Compound  Space group  Case  Theory  Surface energy [J m⁻²]
Zn2STe  P3m1  (11-20) surface, 6.1 Å film  revPBE  0.18
NiAs-type CrTe  -  (10-10) surface plane, film 7.2 angstroms in thickness  MACE-MPA-0 (machine-learned potential)  0.41